DFT results

- WMoSeTe3 [P-6m2]: r2SCAN+rVV10 electron effective mass m* 0.43 m0
- Tl2TeCl4Br2 [I4/mmm]: GLLB-SC electron effective mass m* 0.65 m0
- C4H9NO4Se [Pc], P = 3 GPa: r2SCAN meta-GGA electron effective mass m* 1.99 m0
- Mg2HgMnTe4 [P3m1]: LDA (VWN) (remark: not the ground state; doubtful: the gap is so narrow that the bands may be inverted) electron effective mass m* 0.06 m0